DFT results

When Bi2TiO5 [P2_1] is calculated with r2SCAN, the cell volume per atom is 13.8 Å³/atom.
We ran r²SCAN+rVV10 on Ge2P2S6 [R-3] and found that its formation energy per atom is -0.25 eV/atom.
We ran r2SCAN on Zn2P2O7 [C2/c] and found that its formation energy per atom is -2.18 eV/atom. Measurements on it find a formation enthalpy of -600 kcal/mol (single crystal, 298.15 K).
We ran r2SCAN on a BeGa2SiAs4(110) slab [I-4] and found that its γ_surf is 1.08 J/m2.
When Zr2TaSn2C2 [R-3m] is calculated with r2SCAN, the cell volume per atom is 16.8 Å³/atom.
When In2ThSe3 [C2/m] is calculated with r²SCAN+rVV10, the magnetization M is 0.00 Bohr magnetons per atom.
When Hf3Ti2Ta7Au3 [Cmmm] is calculated with PBEsol, the magnetization M is 0.00 Bohr magnetons per atom.
We ran r2SCAN on gadolinium orthoferrite (GdFeO3) and found that its calculated density is 7.56 g/cm3, its decomposition energy (negative if stable) is -4 meV/atom and its cohesive energy per atom is 6.20 eV/atom. Experiment gives GdFeO3 (Pnma) a density of 7.531 g/cm³ (single crystal, X-ray density, X-ray diffraction).
We ran r²SCAN+rVV10 on In2Ga3AlAs6 [Pmn21] and found that its magnetization M is 0.00 Bohr magnetons per atom.
We ran LDA against the same structure relaxed again on B2 PdAl [Pm-3m] (compare: structure) and found that its LDA energy relative to the lower-energy structure reported for its trial is 46 meV/atom.
When Zn2Pt2W3MoS16 [Cmm2] is calculated with r²SCAN+rVV10, the cell volume per atom is 25.5 Å³/atom.
We ran r2SCAN on an Y2ThNi2(001) slab [C2/m] (no spin) and found that its γ_surf is 0.92 J/m2.
When Mg4InGa7Te16 [P1] is calculated with r2SCAN, the shear modulus of elasticity is 17 GPa and the Young's modulus of elasticity is 42 GPa.
We ran r²SCAN+rVV10 on Pt9As6Te2 [Fm-3m] and found that its magnetization M is 0.00 Bohr magnetons per atom.
When luzonite-type InGa3As4 is calculated with r2SCAN, the K_0 is 68 GPa.
We ran HSE06 on TiSi2P4 [R3m] and found that its computed E_g (direct) is 1.22 eV.
We ran r2SCAN on a Sm2GeSb(111) slab [Cmcm] and found that its γ_surf is 0.69 J/m2.
We ran HSE06 on CsScF4 [Pmmn] and found that its computed energy band gap is 8.59 eV.
We ran r²SCAN+rVV10 on a Ge3As2P(20-1) slab [C2/m] and found that its ionization potential (IP) is 5.21 eV.
We ran r²SCAN+U on PtWO4 [P4_2/m] and found that its magnetization M is 0.00 Bohr magnetons per atom.
When WO3 [Pnma] is calculated with HSE06, the computed energy band gap is 3.00 eV. In experiments on WO3 (P21/c), the band gap is 2.72 eV.
We ran r2SCAN on a Heusler Co2MnSb(331) slab [Fm-3m] and found that its γ_surf is 1.83 J/m2.
When an ErNi4B(0001) slab [P6/mmm] is calculated with RPBE, the RPBE adsorption energy of C is 1.86 eV.
When FrTh2As3 [P-6m2] is calculated with r²SCAN+rVV10, the calculated density is 7.56 g/cm3 and the decomposition energy (negative if stable) is 75 meV/atom.
We ran r²SCAN+rVV10 on Ba2SrBeO4 [P-3c1] and found that its computed energy band gap is 3.39 eV.
We ran r2SCAN on a Ni2Pt7(110) slab [Immm] and found that its γ_surf is 1.68 J/m2.
We ran r²SCAN+rVV10 on SiPCl [R3m] and found that its calculated density is 2.32 g/cm3, its decomposition energy (negative if stable) is 17 meV/atom and its cohesive energy per atom is 3.93 eV/atom.
We ran r2SCAN on AgMg2AlTe4 [I-4] and found that its calculated density is 4.46 g/cm3, its decomposition energy (negative if stable) is 12 meV/atom and its cohesive energy per atom is 3.11 eV/atom.
When Pb2GeO6 [Pbcn] is calculated with r2SCAN, the K_0 is 160 GPa.
When Zn2ScGaO5 [P6_3/mmc] is calculated with r2SCAN, the cell volume per atom is 11.4 Å³/atom.
When the (101) surface of KV2Mo2O8(AsO4) [P212121] is calculated with r²SCAN+rVV10 (remark: may be polar), the γ_surf is 0.46 J/m2.
When C15 ThIr2 is calculated with r2SCAN, the calculated density is 18.11 g/cm3, the decomposition energy (negative if stable) is 7 meV/atom, the cohesive energy per atom is 7.57 eV/atom and the DOS(E_F) is 1.04 per eV per atom.